Formula	Case	Functional	Remark	Result
TiN(111), with a full layer of O in the places of the next N, and H on one O in three, carrying the product of O-H* + Ru(EtCp)(NC4H4) → O-Ru(EtCp)* + pyrrole	reaction Ru(EtCp)* + H2 → RuH(EtCp)* + H* (with that H on an atom that held the fragment), 0.93 nm² periodic slab model	r2SCAN+rVV10	the precursor's own reaction is doubtful	d_H-O (new bond, product state) 1.05 Å; d_Ru-H (new bond, product state) 1.66 Å
amorphous-like RuO2 layer on Ru(0001) with 3.8 surface OH per nm² (modelling Ru's native oxide)	reaction Ru(chd)(CO)3 → C9H7O3Ru* + H* (by C-H scission; Ru(chd)(CO)3 = tricarbonyl(1,3-cyclohexadiene)ruthenium), 1.57 nm² periodic slab model	r2SCAN+rVV10	one patch of a glass that a learned potential made	d_H-O (new bond, product state) 1.01 Å